According to HSE06, a lead-for-tantalum substitution (Pb_Ta) (site 3 of 3) in Ta5W3 in P4/mmm, tetragonal (1 out of 20) has a substitutional energy of 2.0 eV. At the PET-MAD-S 1.6 (machine-learned potential) level, a tin-for-aluminum substitution (Sn_Al) in CaNbIr2Al in I-4m2, tetragonal (1 out of 5) shows a substitutional energy of 0.7 eV. At the PBEsol level, V substituting for Ta (site 3 of 3) in ZrTa5Al2C4 in P-3m1 (1 in 20) shows a substitutional energy of 0.7 eV. At the r2SCAN+D3(BJ) level, Bi substituting for Te (6-fold site) in As2Te3 in P-1 (1 in 21) shows a substitutional energy of 0.8 eV. According to PET-OMat-S (machine-learned potential), a gold-for-rhodium substitution (Au_Rh) in IrRh2Pt in P4/mmm, tetragonal (1 out of 16) has a substitutional energy of 0.9 eV. According to BEEF-vdW, a silver-for-copper substitution (Ag_Cu) in AuCuGa2O4 in P-6m2, hexagonal (1 out of 4) has a substitutional energy of 0.5 eV. At the r²SCAN level, a tin-for-arsenic substitution (Sn_As) in Na3AlAs2 in Ibam, orthorhombic (1 out of 16) shows a substitutional energy of 2.2 eV. At the r²SCAN level, a germanium-for-indium substitution (Ge_In) in Ni6In2N in Fm-3m, cubic (1 out of 8) shows a substitutional energy of 0.1 eV. According to PBEsol, C substituting for Se in PdSe2 in Pa-3 (1 in 16) has a substitutional energy of 3.4 eV. According to r²SCAN, Se substituting for O (6-fold site) in Ca2Ga2O5 in Ima2 (1 in 20) has a substitutional energy of 5.2 eV. According to LDA, Pb substituting for In (site 2 of 2) in Zn3In2Se6 in R3 (1 in 6) (remark: doubtful: it includes the strain energy of another functional's geometry) has a substitutional energy of 1.3 eV. At the PBEsol level, a zirconium-for-zinc substitution (Zr_Zn) in ZnCN2 in C2, monoclinic (1 out of 8) (remark: doubtful: the cell isn't fully relaxed) shows a substitutional energy of -0.6 eV. According to MACE-MPA-0 (machine-learned potential), a copper-for-zinc substitution (Cu_Zn) (next to 4 Se) in Hg4Zn2Se3Te3 in P3m1, trigonal (1 out of 6) has a substitutional energy of 0.9 eV. At the SevenNet-0 (machine-learned potential) level, a mercury-for-indium substitution (Hg_In) (9-fold site) in Sr2In3 in C2/m, monoclinic (1 out of 18) shows a substitutional energy of -0.2 eV. According to HSE06, a tin-for-antimony substitution (Sn_Sb) in A15 V3Sb (1 out of 8) has a substitutional energy of 0.7 eV. According to HSE06, an antimony-for-selenium substitution (Sb_Se) in TlAuSe in C2/m, monoclinic (1 out of 12) (remark: doubtful: it includes the strain energy of another functional's geometry) has a substitutional energy of 1.5 eV. According to PBEsol, a nickel-for-cobalt substitution (Ni_Co) in Co2B in I4/mcm, tetragonal (1 out of 16) has a substitutional energy of 0.0 eV. According to HSE06, an aluminum-for-gallium substitution (Al_Ga) in Ti4GaSn in P-6m2, hexagonal (1 out of 6) has a substitutional energy of 0.2 eV. According to r²SCAN, a cobalt-for-manganese substitution (Co_Mn) in phi-Mn3Al10 (1 out of 6) has a substitutional energy of -0.4 eV. At the HSE06 level, a zirconium-for-strontium substitution (Zr_Sr) in SrAg5 in F-43m, cubic (1 out of 4) (remark: doubtful: it includes the strain energy of another functional's geometry) shows a substitutional energy of 1.6 eV. According to PBEsol, P substituting for O in α-cristobalite GeO2 in P41212 (1 in 16) has a substitutional energy of 4.4 eV. At the PBEsol level, Mn substituting for Ni in CaYNi2As2 in P63/mmc (1 in 12) shows a substitutional energy of 1.4 eV. According to HSE06, a lead-for-aluminum substitution (Pb_Al) (site 1 of 2) in In2GaAl3Sb6 in P1, triclinic (1 out of 9) (remark: doubtful) has a substitutional energy of 1.5 eV. According to r²SCAN, a silicon-for-gallium substitution (Si_Ga) in CsCl-type CoGa (1 out of 16) (remark: doubtful) has a substitutional energy of -0.9 eV.